Computed values

* freestanding anatase (I41/amd) TiO₂ (101) slab with 6 cation layers, 2×1 cell, bare, doped with 1 Be for Ti and 1 O vacancy per 39 Å² cell, dopants in the second cation layer: LDA on r²SCAN+rVV10 geometries (remark: not checked against measurements) solution energy (taking up wurtzite BeO and giving off rutile TiO2) 2.163 eV per Be, dopant-induced shift in the vacuum-level step ΔE_vac (dopant side minus far side) 0.51 eV